{"compound": "Mo2NbSi2", "space_group": "P4/mbm, tetragonal", "method": "r2SCAN+SOC", "calculated bandgap [eV]": 0.0}
{"compound": "ZrNi2Si2", "space_group": "I4/mmm", "method": "PET-OMAD-S (machine-learned potential)", "Hill-averaged shear modulus GH [GPa]": 66.92, "Young's modulus (Voigt–Reuss–Hill average) [GPa]": 177.2, "elastic stiffness coefficient c11 [GPa]": 231.1, "elastic stiffness coefficient c12 [GPa]": 105.7, "elastic stiffness coefficient c13 [GPa]": 148.1, "elastic stiffness coefficient c33 [GPa]": 259.2}